{"compound": "Al2Si", "space_group": "P3, No. 143", "method": "r2SCAN", "mass density [g/cm^3]": 2.58, "energy relative to competing phases [meV per atom]": 82, "cohesive energy Ec [eV per atom]": 3.87, "DOS at the Fermi level [per eV per atom]": 0.30}